{"compound": "ZnHfN2", "space_group": "I-42d", "system": "+2.4% biaxial strain in the (001) plane, other dimensions held", "method": "r2SCAN meta-GGA", "elastic strain energy [meV per atom]": 14.51, "mean biaxial stress (tension positive) [GPa]": 6.849}
{"compound": "triclinic Sb2SnSe5", "space_group": "No. 1", "system": "biaxially strained by -0.8% in the (001) plane", "method": "r²SCAN+D3(BJ)", "elastic strain energy [meV per atom]": 0.266, "mean biaxial stress (tension positive) [GPa]": -0.169}
{"compound": "antiperovskite Ca3SnO", "space_group": "No. 221", "system": "biaxially strained by +0.75% in the (111) plane", "method": "rev-vdW-DF2", "elastic strain energy [meV per atom]": 1.100, "mean biaxial stress (tension positive) [GPa]": 1.030}
{"compound": "orthorhombic ordered Ge0.25Sn0.625Si0.125", "space_group": "No. 35", "system": "biaxially strained by -1.5% in the (001) plane", "method": "HSE06 hybrid DFT", "elastic strain energy [meV per atom]": 4.242, "mean biaxial stress (tension positive) [GPa]": -1.522}
{"compound": "cubic boron monoarsenide", "system": "(110) in-plane biaxial strain of +2%, no out-of-plane cell relaxation", "method": "r2SCAN meta-GGA", "elastic strain energy [meV per atom]": 12.31, "mean biaxial stress (tension positive) [GPa]": 6.974}
{"compound": "monoclinic NaICl2", "space_group": "No. 15", "system": "biaxially strained by +2% in the (001) plane", "method": "MACE-MPA-0 (machine-learned potential)", "elastic strain energy [meV per atom]": 1.224, "mean biaxial stress (tension positive) [GPa]": 0.296}
{"compound": "monoclinic BaP3 (barium phosphide)", "space_group": "No. 12", "system": "biaxially strained by +3% in the (100) plane", "method": "r2SCAN meta-GGA", "elastic strain energy [meV per atom]": 11.29, "mean biaxial stress (tension positive) [GPa]": 2.349}
{"compound": "Cd2ZnTe3", "space_group": "P3m1", "system": "+1% biaxial strain in the (0001) plane", "method": "r2SCAN meta-GGA", "elastic strain energy [meV per atom]": 1.558, "mean biaxial stress (tension positive) [GPa]": 0.749}
{"compound": "InAl2P2As", "space_group": "I-4m2", "system": "-4.5% biaxial strain in the (110) plane", "method": "r2SCAN meta-GGA", "elastic strain energy [meV per atom]": 37.19, "mean biaxial stress (tension positive) [GPa]": -6.065}
{"compound": "tetragonal Hg3SeTe2", "space_group": "No. 119", "system": "uniaxially strained by -2.25% along [100], zero transverse strain", "method": "DFT (PBEsol)", "elastic strain energy [meV per atom]": 3.553, "σ (uniaxial, tension positive) [GPa]": -1.593}
{"compound": "rhombohedral GaAl3BP5", "space_group": "No. 160", "system": "biaxially strained by +1% in the (0001) plane", "method": "PET-OMat-S+D3(BJ) (machine-learned potential)", "elastic strain energy [meV per atom]": 2.223, "mean biaxial stress (tension positive) [GPa]": 1.917}
{"compound": "monoclinic MgCdZn2S4 (magnesium cadmium zinc sulfide)", "space_group": "No. 8", "system": "biaxially strained by +0.8% in the (001) plane", "method": "r2SCAN meta-GGA", "elastic strain energy [meV per atom]": 0.762, "mean biaxial stress (tension positive) [GPa]": 0.699}
{"compound": "InGa6P5As2", "space_group": "R3m", "system": "-1.5% uniaxial strain along [11-20]", "method": "PET-OMat-S (machine-learned potential)", "elastic strain energy [meV per atom]": 1.756, "σ (uniaxial, tension positive) [GPa]": -1.659}
{"compound": "1T-stannic sulfide", "system": "biaxially strained by +0.8% in the (10-10) plane", "method": "DFT-LDA", "elastic strain energy [meV per atom]": 0.587, "mean biaxial stress (tension positive) [GPa]": 0.672}
{"compound": "InAl4P4As", "space_group": "R3m", "system": "-1% uniaxial strain along [1-100]", "method": "MACE-MPA-0 (machine-learned potential)", "elastic strain energy [meV per atom]": 0.756, "σ (uniaxial, tension positive) [GPa]": -1.079}
{"compound": "KTaO3", "space_group": "Pm-3m", "system": "+3.6% shear strain between [001] and [110]", "method": "SCAN", "elastic strain energy [meV per atom]": 5.607, "shear stress τ [GPa]": 3.938}
{"compound": "monoclinic Be2Hg4TeSe5", "space_group": "No. 8", "system": "biaxially strained by -4.5% in the (001) plane", "method": "r2SCAN meta-GGA", "elastic strain energy [meV per atom]": 35.41, "mean biaxial stress (tension positive) [GPa]": -4.995}
{"compound": "orthorhombic distrontium copper trioxide", "space_group": "No. 71", "system": "biaxially strained by +2.4% in the (001) plane", "method": "SevenNet-0 (machine-learned potential)", "elastic strain energy [meV per atom]": 8.034, "mean biaxial stress (tension positive) [GPa]": 3.456}
{"compound": "tetragonal silicon(IV) oxide", "space_group": "No. 122", "system": "+1% axial strain in the [110] direction", "method": "r2SCAN meta-GGA", "elastic strain energy [meV per atom]": 0.225, "σ (uniaxial, tension positive) [GPa]": 0.497}
{"compound": "trigonal KCdSbCl6", "space_group": "No. 149", "system": "biaxially strained by -2% in the (0001) plane", "method": "SevenNet-0+D3(BJ) (machine-learned potential)", "elastic strain energy [meV per atom]": 2.392, "mean biaxial stress (tension positive) [GPa]": -0.620}
{"compound": "cubic Sr3InO (strontium indium oxide)", "space_group": "No. 221", "system": "biaxially strained by -2% in the (001) plane", "method": "r2SCAN meta-GGA", "remark": "doubtful", "elastic strain energy [meV per atom]": 2.791}
{"compound": "tetragonal Rb2KTeH", "space_group": "No. 123", "system": "+1% axial strain in the [100] direction", "method": "DFT (PBEsol)", "elastic strain energy [meV per atom]": 0.327, "σ (uniaxial, tension positive) [GPa]": 0.319}
{"compound": "rhombohedral Al5P2AsSb2", "space_group": "No. 160", "system": "biaxially strained by -1% in the (0001) plane", "method": "DFT (PBEsol)", "elastic strain energy [meV per atom]": 2.199, "mean biaxial stress (tension positive) [GPa]": -1.475}
{"compound": "monoclinic Sc4HfTiIr6 intermetallic", "space_group": "No. 12", "system": "biaxially strained by -0.5% in the (100) plane", "method": "PET-OMat-S (machine-learned potential)", "elastic strain energy [meV per atom]": 0.697, "mean biaxial stress (tension positive) [GPa]": -1.351}
{"compound": "trigonal TiPt2S3Se3", "space_group": "No. 156", "system": "biaxially strained by -1.5% in the (0001) plane", "method": "optB88-vdW", "elastic strain energy [meV per atom]": 4.588, "mean biaxial stress (tension positive) [GPa]": -2.321}
{"compound": "wolframite-type nickel tungsten oxide", "system": "biaxially strained by -1.5% in the (100) plane", "method": "SevenNet-l3i5 (machine-learned potential)", "remark": "not the ground state", "elastic strain energy [meV per atom]": 3.532, "mean biaxial stress (tension positive) [GPa]": -3.370}
{"compound": "tetragonal GaAl2P2As", "space_group": "No. 119", "system": "+3% axial strain in the [110] direction", "method": "GFN1-xTB (tight binding)", "elastic strain energy [meV per atom]": 4.043, "σ (uniaxial, tension positive) [GPa]": 2.042}
{"compound": "trigonal Y2CN2O2", "space_group": "No. 164", "system": "biaxially strained by +3% in the (0001) plane", "method": "DFT (PBEsol)", "elastic strain energy [meV per atom]": 15.19, "mean biaxial stress (tension positive) [GPa]": 5.813}
{"compound": "tetragonal germanium disulphide", "space_group": "No. 122", "system": "biaxially strained by +1.5% in the (001) plane", "method": "r2SCAN meta-GGA", "elastic strain energy [meV per atom]": 0.615, "mean biaxial stress (tension positive) [GPa]": 0.274}
{"compound": "monoclinic In2GaAlP4 (indium gallium aluminum phosphide)", "space_group": "No. 6", "system": "-3% axial strain in the [010] direction", "method": "SCAN+rVV10", "elastic strain energy [meV per atom]": 8.528, "σ (uniaxial, tension positive) [GPa]": -4.041}
{"compound": "orthorhombic Ag2HgGeSe2Te2", "space_group": "No. 42", "system": "+1.5% axial strain in the [100] direction", "method": "DFT (PBEsol)", "elastic strain energy [meV per atom]": 0.636, "σ (uniaxial, tension positive) [GPa]": 0.474}
{"compound": "HfTiN2O", "space_group": "I4mm", "system": "-1.6% biaxial strain in the (110) plane", "method": "r2SCAN meta-GGA", "elastic strain energy [meV per atom]": 9.953, "mean biaxial stress (tension positive) [GPa]": -6.471}